Q: What does r²SCAN shifted to the HSE06 gap give for tetragonal PdAg2F4 (I4/mmm)?
A: The refractive index at 589 nm (across c) is 1.85 and the refractive index at 589 nm (along c) is 1.79.

Task: estimate the r2SCAN meta-GGA result for tetragonal Ir2TiZrCa (I-4m2) (remark: metallic, and in good metals electrons carry most of the heat).
Answer: bulk over shear modulus 4.08, longitudinal sound speed 4.39 km/s, transverse sound speed 1.88 km/s, mean sound speed 2.13 km/s, Debye temperature 230 K and minimum lattice thermal conductivity 0.60 W/(m K)

Task: estimate the r2SCAN meta-GGA result for triclinic Ba4HF24P3 (P-1).
Answer: bulk modulus 31 GPa

Task: estimate the r2SCAN meta-GGA result for tetragonal PdFeHf2Sb2 (I-42d).
Answer: mean Bader basin volume (Hf) 15.1 Å³, mean Bader basin volume (Fe) 15.8 Å³, mean Bader basin volume (Pd) 21.1 Å³ and mean Bader basin volume (Sb) 25.6 Å³